DFT results

1. aluminum-assisted abstraction MoF6* + Al* → MoF5* + AlF* on Mo(110) precovered with 14.3 Al per nm², 1.12 nm² cell: harmonic transition-state theory on rev-vdW-DF2 (remark: this method missed its lab check on clean surfaces' barriers; an adsorbed state may be short-lived; the path may rise further; only an estimate, as no saddle converged; may be too fast, as any rise to the separated fragments isn't counted) log10 of the forward rate constant in s⁻¹ (200 °C, per site at unit coverages) 8.3, log10 of the forward rate constant in s⁻¹ (300 °C, per site at unit coverages) 8.9, log10 of the forward rate constant in s⁻¹ (400 °C, per site at unit coverages) 9.4